ordered ScAl0.5Ga0.5 in Amm2 / DFT (LDA) / volume 19 Å³ per atom
In3Ga2Al2P7 in R3m / DFT-r2SCAN (remark: without LO-TO splitting) / highest Γ-point phonon frequency 463 cm⁻¹
Rh2ZnIn in P4/mmm, biaxial ε_∥ = +1%, (110) plane / DFT (LDA) / DOS within ~0.2 eV of E_F 0.339 states/eV per atom / mean Fermi velocity ⟨v_F⟩ 5.842 10⁵ m/s
ZnWO4 in I4_1/a / DFT (LDA) (remark: doubtful: it includes the strain energy of another functional's geometry) / E_f -2.1 eV per atom; vs lab value: ZnWO4 (monoclinic, P2/c): formation enthalpy = -1273.8 kJ/mol (298 K)